DFT results

r2SCAN run on Zr4Ru5In [P4/mmm] finished: resistivity–mean free path product along the worst axis = 33.9 ×10⁻¹⁶ Ω m²
r2SCAN run on BaAl3 [P63/mmc] finished: resistivity–mean free path product along the worst axis = 30.8 ×10⁻¹⁶ Ω m²
r2SCAN run on La4Ru2Ag [P1] finished: resistivity–mean free path product along the worst axis = 51.8 ×10⁻¹⁶ Ω m²
r2SCAN run on ScAl5 [Cmmm] finished: resistivity–mean free path product along the worst axis = 15.0 ×10⁻¹⁶ Ω m²
r2SCAN run on LaPtCuIn2 [P4/nmm] finished: resistivity–mean free path product along the worst axis = 23.4 ×10⁻¹⁶ Ω m²
r2SCAN run on ScMgTl2 [P4/mmm] finished: resistivity–mean free path product along the worst axis = 15.8 ×10⁻¹⁶ Ω m²
r2SCAN run on LaNi2 [I41/amd] finished: resistivity–mean free path product along the worst axis = 27.2 ×10⁻¹⁶ Ω m², current spin polarization = 15 %
r2SCAN run on PdCu2Ga2 [C2/m] finished: resistivity–mean free path product along the worst axis = 13.3 ×10⁻¹⁶ Ω m²